Calculated properties

| compound | space group | system | functional | remark | result |
|---|---|---|---|---|---|
| amorphous In-Ga-Zn oxide (In:Ga:Zn = 1:3:6) | - | O atom (bonded to 2 In and 2 Zn; 2.82 Å from the defect) at interstitial H (charge +1; as a hydroxyl; nearest metals Zn at 2.4 Å, Zn at 2.5 Å, Zn at 2.6 Å, Zn at 2.8 Å and Zn at 2.9 Å) | LAK on r2SCAN geometries | such values missed their lab check; a learned potential made the glass; includes a lasting rearrangement of the glass | quadrupole coupling C_Q of ¹⁷O 2.63 MHz |
| Si2ON2 | Cmc21 | interstitial Cu | r2SCAN with HSE06 band edges | a lower state may be missing; the carriers may be the host's own | zero phonon line (hole capture at charge -1) 4.43 eV; relaxation energy (hole capture at charge -1) 1.68 eV; mean phonon energy (hole capture at charge -1) 58 meV; classical barrier to nonradiative capture (hole capture at charge -1) 1.12 eV; emission width at 300 K (hole capture at charge -1) 0.82 eV |
| Ta3N5 | Cmcm | Zr on Ta's site, on the 4c site with 6 N neighbours at a mean 2.08 Å | r2SCAN with HSE06 band edges | this method missed its lab check | highest stable charge 3 e; lowest stable charge -1 e |
| bare C54-TiSi2(001) | - | H2 adsorbed, 1.57 nm² cell | transition-state theory on rev-vdW-DF2//r2SCAN+rVV10 | not checked against measurements; the slab has a lower form | Arrhenius activation energy of molecular desorption (250 °C) 0.29 eV; log10 of the rate constant of molecular desorption in s⁻¹ (150 °C) 11.2; log10 of the rate constant of molecular desorption in s⁻¹ (250 °C) 11.9; log10 of the rate constant of molecular desorption in s⁻¹ (350 °C) 12.3; log10 of the rate constant of molecular desorption in s⁻¹ (450 °C) 12.7 |
| the gas-phase reaction SnCl4 → SnCl3 + Cl | - | - | r2SCAN-D4//PBE0-D3(BJ) | - | bond dissociation enthalpy at 298 K 339.5 kJ/mol |
| aqueous cleavage of the Si-O bond of Si(OH)2-O in the ring Si(OH)2O(Si(OH)2O) (a cluster model of strained SiO2) by HF with H3O⁺ | - | 3 additional explicit water molecules, 1 M preassociated etchant, associative pathway | ωB97M-V/SMD//B3LYP-D4 | this method missed its lab check | electronic energy of the reactant complex relative to the separated reactants -47.4 kJ/mol; electronic energy of the first transition state relative to the separated reactants (Si-F forms and 2 H transfers) -37.5 kJ/mol; electronic energy of the first intermediate relative to the separated reactants (adduct) -81.8 kJ/mol; electronic energy of the second intermediate relative to the separated reactants (adduct) -74.7 kJ/mol; electronic energy of the product complex relative to the separated reactants -167.5 kJ/mol |
| amorphous Si3N4 film surface with NH2 and NH site densities of 4.3 and 4.3 nm⁻², respectively | - | reaction [C5HF6O2]* + RuO4 → [C5HF6O2]O2RuO2* at a full inhibitor layer of hexafluoroacetylacetone (enol) (bound by Hhfac + NH2* → C5HO2F6* + NH3; 1.7 per nm²), less one molecule per cell,, supercell area of 1.16 nm² | HSE06-D3(BJ)//r2SCAN+rVV10 | not checked against measurements; its edge-sharing tetrahedra may be unusually reactive; one patch of a glass that a learned potential made; the slab has a lower form | transition-state energy (relative to the separated reactants) 0.03 eV; activation barrier (from the adsorbed state) 0.68 eV; reaction energy (from the separated reactants to the adsorbed products) -2.07 eV |
| beta-Ga2O3 | C2/m | Bi on Ga's site, in its lowest form at each charge | hybrid DFT (HSE06) | not checked against measurements | change in formation energy at a hydrostatic volume change of -1.5% (charge 0) 292 meV; change in formation energy at a hydrostatic volume change of +1.5% (charge 0) -287 meV; change in formation energy at -2% biaxial strain in the (001) plane (charge 0) 586 meV; change in formation energy at +2% biaxial strain in the (001) plane (charge 0) -606 meV; change in formation energy at -1% strain under uniaxial stress along [100] (charge 0) 61 meV; change in formation energy at +1% strain under uniaxial stress along [100] (charge 0) -61 meV |
| Al(C2H5)2Cp adsorbed on Al-terminated RuAl(100) | - | - | r2SCAN+rVV10//rev-vdW-DF2 | the same calculation in rev-vdW-DF2 missed its lab check on binding energies | harmonic free energy of adsorption at 10 Pa (200 °C) -0.26 eV; harmonic free energy of adsorption at 10 Pa (300 °C) 0.06 eV; harmonic free energy of adsorption at 10 Pa (400 °C) 0.38 eV |
| reaction Cu(hfac)2* → Cu(hfac)* + hfac* on Al-terminated θ-CuAl2(001) precovered with 1.1 hfac per nm² | - | 1.83 nm² cell, hfac: hexafluoroacetylacetonate | harmonic transition-state theory on rev-vdW-DF2 | this method missed its lab check on clean surfaces' barriers; the surface itself rearranges; the layer rearranges into a higher form than its reference, and a lower one may exist; only an estimate, as no saddle converged; may be too fast, as any rise to the separated fragments isn't counted | log10 of the forward rate constant in s⁻¹ (200 °C) 11.8; log10 of the forward rate constant in s⁻¹ (300 °C) 11.9; log10 of the forward rate constant in s⁻¹ (400 °C) 11.9 |
| a-InGaZnO4 model prepared by cooling at 270 K/ps | - | O atom (bonded to 2 In and 1 Ga; 2.99 Å from the defect) at an O vacancy holding one H (charge +1; as H on metal; the missing O was bonded to 2 In and 1 Ga; nearest metals Ga at 1.9 Å, In at 2.1 Å, In at 2.5 Å, Ga at 3.5 Å and In at 3.5 Å) | LAK on r2SCAN geometries | such values missed their lab check; a learned potential made the glass | quadrupole coupling C_Q of ¹⁷O 5.64 MHz |
| reaction GeOCl2(g) + e⁻ → GeCl2⁻(g) + O(g) | - | - | PBE0-D3(BJ)//ωB97X-D3(BJ) | not checked against measurements | thermochemical threshold energy at 0 K 1.71 eV |
| the gas-phase ion-pair formation e⁻ + MoO2Cl(NEt2) → MoOCl(NEt2)⁺ + O⁻ + e⁻ | - | - | PBE0-D3(BJ)//ωB97X-D3(BJ) | not checked against measurements | thermochemical threshold energy at 0 K 12.20 eV |
| one Zr atom on free-standing monolayer 1H-MoS2 with Nb in place of one Mo | - | - | HSE06+rVV10 on r2SCAN+rVV10 geometries | the same calculation in r2SCAN+rVV10 missed its lab check; a lower state that displaces an atom of the sheet isn't counted | binding energy (at its deepest site, against the free atom, positive if bound) 4.74 eV; energy relative to an adatom on the pristine sheet (at its deepest site) -1.61 eV |
| gaseous Zr(NMe2)(OH)2⁻ | - | anion of: (dimethylamido)dihydroxozirconium | ωB97M-V//ωB97X-D3(BJ) | more diffuse functions might bind the anion more | ground-state spin multiplicity 1 |
| hydroxylated monoclinic HfO2 (-111) facet with 2.3 terminal OH and 2.3 μ-OH groups per nm² | - | Hf atom (in C11H13Hf; bonded to 11 C, and to O of the surface) of the adsorbed product of the step O-H* + HfCp2Me2 → O-Hf(C5H5)2Me* + CH4, adsorbed at a surface density of 0.76 × 10¹⁴ per cm² | PBEsol ΔSCF on r2SCAN+rVV10 geometries | not checked against measurements; the product may have lower forms; less sure for a transition metal in a compound | core-level Hf 4f7/2 binding-energy shift (relative to Hf bonded to 12 C in gaseous HfCp2Me2) -0.38 eV |
| gas-phase dissociative electron attachment e⁻ + SiH2(NEt2) → SiH(NEt2) + H⁻ | - | - | r2SCAN-D4//ωB97X-D3(BJ) | not checked against measurements | thermochemical threshold energy at 0 K 1.67 eV |
| WSi2 film grown by thermal ALD from sequential WF6 and Si2H6 exposures, in that order, on Si-terminated tetragonal-phase WSi2(112) | - | doses: 10 Pa for 2 s then 100 Pa for 10 s, with 5 s purges | a mean-field microkinetic model on r2SCAN+rVV10//rev-vdW-DF2 (worse than guessing on published processes) | this model missed its lab check; some by-products' volatility is assumed; saturation is unsure, as dense layers rebuild the surface; self-limited growth, off the film's composition | net Si growth per cycle (300 °C) 0.00 atoms/nm²; net W growth per cycle (300 °C) 1.4 atoms/nm² |
| the reaction Ru(tmm)(CO)3* → Ru(CO)3* + tmm* on Ru(0001) precovered with 7.5 H per nm² | - | 1.59 nm² cell, tmm: trimethylenemethane | rev-vdW-DF2 | this method missed its lab check on clean surfaces' barriers; DFT didn't follow the whole path | energy of the transition state relative to the gas-phase reactant -2.71 eV |
| aqueous reaction with reactants H2O2 and SiH2(SiH3)2 and products SiH2(OOH)(SiH3) and SiH4 | - | 1 molar in pure water, molecules treated as undissociated, explicit solvent omitted | ωB97M-V/SMD//B3LYP-D4 | checked against only a few measurements | Gibbs energy of reaction at 25 °C -56.4 kJ/mol; electronic energy of reaction -52.4 kJ/mol |
| Cl-covered Si(001)-2×1 with rebonded SB steps | - | reaction Ge2H6(g) + Cl* → GeH3* + GeH3Cl(g) (exchange with a surface group; the two bonds swap partners) at a surface Si atom that is rebonded to a step, 4.73 nm² cell | RPBE//r2SCAN+rVV10 | not checked against measurements; other bonds change too; the product isn't quite the equation's | reaction energy (from the separated reactants to the separated products) 1.51 eV; reaction energy (from the separated reactants to the adsorbed products, before desorption) 2.28 eV; desorption energy of the gaseous product -0.77 eV |
| gas-phase dissociation InMe(NH2)2 → In(NH2)2 + CH3 | - | - | r2SCAN-D4//ωB97X-D3(BJ) | not checked against measurements | bond dissociation energy at 0 K 2.40 eV |
| ε-cobalt monosilicide | - | - | DFT (r2SCAN) | not checked against measurements | share of the projected density of states at the Fermi level (Co s orbitals) 1 %; share of the projected density of states at the Fermi level (Co p orbitals) 1 %; share of the projected density of states at the Fermi level (Co d orbitals) 83 %; share of the projected density of states at the Fermi level (Si s orbitals) 2 %; share of the projected density of states at the Fermi level (Si p orbitals) 12 % |
| gaseous GeH3F | - | name: fluorogermane | binary-encounter-Bethe (BEB) theory on Hartree-Fock orbitals with an ωB97M-V threshold | not checked against measurements | electron energy at the peak of the ionization cross section 78 eV |